Computed values

When a surface Hf atom (bonded to 7 O; 1.8 Å below the adsorbate-free surface's top heavy atom) beside reacted acetic acid (split into C2H3O2 (on Hf) and H (on O)) on hydroxylated monoclinic HfO2(-111), with 2.3 terminal OH and 2.3 bridging OH per nm² (coverage 0.76 per nm²) is calculated with r2SCAN ΔSCF on r2SCAN+rVV10 geometries (remark: its lab check passed, but had no case like this; its calibration, in a metal, may not carry over; other products may be lower; less sure for a transition metal in a compound), the core-level Hf 4f7/2 binding energy (from the vacuum level of the adsorbate-free surface, calibrated to one measured line) is 21.50 eV.